Calculations on a Si atom (bonded to 1 Si at 2.37 Å and 2 Ge at 2.40 to 2.57 Å; 1.9 Å from the defect's centre; 3.5 Å into the Si0.5Ge0.5 from the interface) at a Ge vacancy (charge -1; spin moment 1 μB; 2.1 Å into the Si0.5Ge0.5 from the interface) in a stack of pseudomorphic Si0.5Ge0.5 on Si(001) with HSE06 (remark: one small model of the interface) yield a ground-state intrinsic atomic orbital (IAO) charge on the silicon atom of 0.06 e.